Simulation summary

Crystal & System & Method & Result \\
\hline
antipolar orthorhombic (Pbca) Hf0.5Zr0.5O2 with Mg on 6.25% of the cation sites and Nb on 12.5% of the cation sites & stress-free, one quasi-random Hf13Zr13Nb4Mg2O64 cell & r2SCAN+rVV10 & effective coordination number of Nb 6.5; mean bond length of Nb 2.043 Å; effective coordination number of Hf 6.8; mean bond length of Hf 2.130 Å; effective coordination number of Zr 6.7; mean bond length of Zr 2.141 Å \\
Mg-Nb co-doped m-HfO2 (P21/c), 6.25 cat% Mg and 12.5 cat% Nb & no applied stress, one SQS realization with cell contents Hf26Nb4Mg2O64 & r2SCAN+rVV10 & effective coordination number of Nb 6.2; mean bond length of Nb 2.027 Å; effective coordination number of Hf 6.7; mean bond length of Hf 2.121 Å; effective coordination number of Mg 6.4; mean bond length of Mg 2.150 Å \\